Computed values

the elementary step CH3CH(CH3)OH* → CH3CH(CH3)O* + H* on O-covered Mo(110) with 10.7 preadsorbed O atoms per nm² (lateral cell area: 1.12 nm²) was studied in rev-vdW-DF2 (remark: the layer has a lower arrangement that the search missed), where its d(O–H) at the transition state for the bond being cleaved equals 1.30 angstrom, its ν‡ (magnitude of the imaginary frequency, fixed slab) equals 1481 cm-1, its Bader charge on the adsorbate in the transition state (net) equals -0.30 e and its ZPE correction to Ea,fwd equals -0.20 eV.